{"compound": "LaPtGe2", "space_group": "#63", "method": "mBEEF", "volume [Å³/atom]": 20.6}
{"compound": "Ag4CuIn", "space_group": "#156", "method": "r2SCAN meta-GGA", "volume [Å³/atom]": 17.4}
{"compound": "Cs2KMoBr6", "space_group": "#225", "method": "DFT-LDA", "volume [Å³/atom]": 32.3}
{"compound": "In2BPAs2", "space_group": "Imm2", "method": "SevenNet-0 (machine-learned potential)", "remark": "doubtful: it relaxed to a cell whose proportions differ from the given one's by over 8%", "volume [Å³/atom]": 22.2}